[r2SCAN on HSE06 geometries] 4H-SiC [P63mc], Au on Si's site, 4H polytype, charge -2, spin 1/2, on the hexagonal site of Si, about Cs symmetry, nucleus: Si with 4 C at 1.80 to 1.91 Å, 3.07 Å from the atom with the most spin, mean of 2 alike: local spin population from Voronoi analysis = 0.008 electrons
[DD-PBE0 on HSE06 geometries] o-hafnium oxide [Pca21, orthorhombic], substitutional F impurity at the O site complexed with a substitutional Y impurity at the Hf site (F_O–Y_Hf), charge +1, spin 1/2, on the O site with 3 Hf at a mean 2.10 Å, about C1 symmetry, nucleus: Hf with 7 O at 2.04 to 2.22 Å, 2.17 Å from the atom with the most spin (remark: the electron may be partly the host's own): local spin population from Voronoi analysis = -0.017 electrons
[r2SCAN on HSE06 geometries] silicon, Ga at a substitutional site complexed with Cr in an interstitial position (Ga_Si–Cr_i), charge +1, spin 2, about Cs symmetry, nucleus: Si with 4 Si at 2.33 to 2.36 Å, 4.88 Å from the atom with the most spin: local spin population from Voronoi analysis = 0.021 electrons
[PBEsol on HSE06 geometries] monoclinic zirconia [P21/c, monoclinic], substitutional Cl impurity at the O site complexed with a vacant O site (Cl_O–Va_O), charge 0, spin 1/2, on the O site with 3 Zr at a mean 2.09 Å and the O site with 3 Zr at a mean 2.09 Å, about C1 symmetry, nucleus: Zr with 6 O at 2.03 to 2.32 Å and 1 Cl at 2.47 Å, 4.59 Å from the atom with the most spin: local spin population from Voronoi analysis = 0.008 electrons
[HSE06] hexagonal La2O3 [P-3m1], Hf on La's site next to Hf on La's site, charge -1, spin 1/2, about C1 symmetry, nucleus: Hf with 6 O at 2.10 to 2.17 Å, part of the defect, 3.79 Å from the atom with the most spin (remark: this charge is never the stable one; the cell is far too small for this state): local spin population from Voronoi analysis = 0.003 electrons, integrated d spin density inside the atomic PAW sphere = 0.002 electrons
[r2SCAN on HSE06 geometries] HfZrO4 [Pc], Ta on Hf's site next to interstitial O, polar orthorhombic phase, Hf and Zr in alternate (001) planes, charge -2, spin 1/2, about C1 symmetry, nucleus: Hf with 8 O at 2.10 to 2.59 Å, 3.32 Å from the atom with the most spin: local spin population from Voronoi analysis = 0.029 electrons
[HSE06] aluminum nitride, substitutional Be impurity at the Al site complexed with a substitutional Ge impurity at the Al site (Be_Al–Ge_Al), charge -1, spin 1/2, about Cs symmetry, nucleus: Ge with 4 N at 1.95 to 2.00 Å, part of the defect and with the most spin (remark: this charge is never the stable one): local spin population from Voronoi analysis = 0.269 electrons, PAW-sphere s spin population of the atom = 0.130 electrons, site-projected net spin of p character (PAW sphere) = 0.040 electrons, integrated d spin density inside the atomic PAW sphere = 0.013 electrons